Simulation summary

## K2TaNbO6 [I4mm]
DFT (LDA) results
energy of mixing from KNbO3 and KTaO3 in the P4mm structure: 0.944 meV/atom